First-principles data

amorphous sp²-bonded BN, reaction B-N + H2 → B-H + H-N of one molecule with one B-N bond, at one 1.48 Å bond picked for a low transition state, with the attacked B bonded to 3 N, and the leaving N to 3 B at angles of 102° and 143° to the bond by r²SCAN+rVV10 (remark: the glass is a bond-switching model; the highest of 3 saddles; the H passes by way of another atom) => zero-point correction to the transition-state energy (relative to the free gas and the empty glass) 0.14 eV
Cl-passivated Si(001)-(2×1) with rebonded SB step edges, reaction SiH3(g) + Cl* → SiH3Cl(g) (abstraction by a radical) at a surface Si atom that is rebonded to a step, 4.73 nm² slab cell by r²SCAN+rVV10 => zero-point correction to the transition-state energy (relative to the separated reactants) 0.11 eV, zero-point correction to the reaction energy (from the separated reactants to the separated products) 0.09 eV